Computed values

We ran optB86b-vdW on r2SCAN geometries on Bi diffusion via vacancies in VN (P6̄m2) (substituting for N, as a complex with a vacant N site) (remark: the same calculation in r2SCAN missed its lab check; a structure wasn't relaxed in its final electronic state; an upper bound) and found that its diffusion activation energy at constant vacancy concentration is 3.26 eV.

We ran PBEsol on r2SCAN geometries on Ga diffusion via vacancies in TaTiN₂ (I4₁/amd) (ordered alloy, substitutional on the N site, paired with a N vacancy) (remark: the same calculation in r2SCAN missed its lab check) and found that its diffusion activation energy at constant vacancy concentration is 2.06 eV.

We ran r2SCAN on Mn diffusion via vacancies in Al₃Ni₂ (P3̄m1) (substituting for Al, as a complex with a vacant Al site) (remark: this method missed its lab check; an upper bound) and found that its diffusion activation energy at constant vacancy concentration is 0.73 eV.

When Hf diffusion via vacancies in Al₂Pt (Fm3̄m) (substituting for Al, as a complex with a vacant Al site) is calculated with PBEsol on r2SCAN geometries (remark: the same calculation in r2SCAN missed its lab check), the diffusion activation energy at constant vacancy concentration is 0.80 eV.

We ran RPBE on r2SCAN geometries on Cd diffusion via vacancies in NbSi₂ (P6₂22) (substituting for Si, as a complex with a vacant Si site) (remark: the same calculation in r2SCAN missed its lab check) and found that its diffusion activation energy at constant vacancy concentration is 0.67 eV.

When Li diffusion via vacancies in NbC (Fm3̄m) (substituting for Nb, as a complex with a vacant Nb site) is calculated with optB86b-vdW on r2SCAN geometries (remark: the same calculation in r2SCAN missed its lab check; may not be converged with the cell's size), the diffusion activation energy at constant vacancy concentration is 4.69 eV.

We ran optB86b-vdW on r2SCAN geometries on Be diffusion via vacancies in HfN (Fm3̄m) (substituting for N, as a complex with a vacant N site) (remark: the same calculation in r2SCAN missed its lab check) and found that its diffusion activation energy at constant vacancy concentration is 3.73 eV.

When Ga diffusion via vacancies in RuSi (Pm3̄m) (substituting for Si, as a complex with a vacant Si site) is calculated with PBEsol on r2SCAN geometries (remark: the same calculation in r2SCAN missed its lab check; may not be converged with the cell's size), the diffusion activation energy at constant vacancy concentration is 1.99 eV.

We ran r2SCAN on Rh diffusion via vacancies in MoC (P6̄m2) (substituting for Mo, as a complex with a vacant Mo site) (remark: this method missed its lab check) and found that its diffusion activation energy at constant vacancy concentration is 2.80 eV.

We ran RPBE on r2SCAN geometries on Os diffusion via vacancies in AlRh (Pm3̄m) (starting from an Os_Al–V_Al pair, whose minimum-energy arrangement puts Os on the Rh sublattice) (remark: the same calculation in r2SCAN missed its lab check; an upper bound) and found that its diffusion activation energy at constant vacancy concentration is 1.72 eV.

We ran r2SCAN on Cr migration by the vacancy mechanism in Ti2AlC (P63/mmc) (on Al's site, paired with a vacancy of Al) (remark: this method missed its lab check) and found that its diffusion activation energy at constant vacancy concentration is 0.76 eV.

We ran PBEsol on r2SCAN geometries on Be diffusion via vacancies in AlRu (Pm3̄m) (substituting for Ru, as a complex with a vacant Ru site) (remark: the same calculation in r2SCAN missed its lab check; an upper bound) and found that its diffusion activation energy at constant vacancy concentration is 2.18 eV.